{"formula": "ZrRuCl6", "sg": "P31m", "xc": "TM", "mean electron effective mass [electron masses]": 2.16}
{"formula": "NaTaF6", "sg": "P42/mcm", "xc": "r²SCAN", "remark": "doubtful", "mean electron effective mass [electron masses]": 6.38}
{"formula": "monoclinic LaAlSe2", "sg": "No. 4", "xc": "r2SCAN+D3(BJ)", "mean electron effective mass [electron masses]": 0.52}
{"formula": "GaTaO4", "sg": "C2/m", "xc": "r2SCAN+rVV10", "remark": "doubtful", "mean electron effective mass [electron masses]": 1.49}
{"formula": "monoclinic SbInSe2", "sg": "No. 8", "xc": "BEEF-vdW", "mean electron effective mass [electron masses]": 0.33}
{"formula": "monoclinic Cd3Zn3Te5Se", "sg": "No. 8", "xc": "LDA", "mean electron effective mass [electron masses]": 0.37}
{"formula": "rhombohedral Pb4CdSe2Te3", "sg": "No. 160", "xc": "PBEsol", "mean electron effective mass [electron masses]": 0.16}
{"formula": "tetragonal NaHg2GaTe4", "sg": "No. 121", "xc": "r²SCAN", "mean electron effective mass [electron masses]": 0.06}
{"formula": "rhombohedral ScZn2SbO6", "sg": "No. 146", "xc": "PBEsol+U", "mean electron effective mass [electron masses]": 0.32}
{"formula": "orthorhombic ordered Mg0.25Cd0.75S0.5Te0.5", "sg": "No. 42", "xc": "r²SCAN", "mean electron effective mass [electron masses]": 0.16}
{"formula": "CsLiCdS2", "sg": "P3m1", "xc": "r²SCAN", "mean electron effective mass [electron masses]": 0.25}
{"formula": "RbMg4P3", "sg": "P4/mmm", "xc": "r²SCAN", "mean electron effective mass [electron masses]": 0.39}
{"formula": "monoclinic ordered Na1.5Li0.5BF5", "sg": "No. 12", "xc": "r2SCAN+D3(BJ)", "mean electron effective mass [electron masses]": 0.65}
{"formula": "monoclinic La2YCuO6", "sg": "No. 10", "xc": "PBEsol", "remark": "doubtful: two programs disagree under PBEsol", "mean electron effective mass [electron masses]": 2.50}
{"formula": "rhombohedral AlFeB2O6", "sg": "No. 148", "xc": "PBEsol", "remark": "not the ground state; doubtful", "mean electron effective mass [electron masses]": 6.39}
{"formula": "cubic Cs3SO4Cl", "sg": "No. 215", "xc": "r²SCAN", "mean electron effective mass [electron masses]": 0.49}